Simulation summary

[DD-RSH-CAM] tetragonal perovskite barium titanate, Mn interstitial (Mn(i)) (remark: the perfect host is probably unstable at 0 K): nearest-neighbor Mn-O distance (charge state +3) = 1.85 Å, nearest-neighbor Mn-O distance (charge state +2) = 1.99 Å, nearest-neighbor Mn-O distance (charge state +1) = 1.98 Å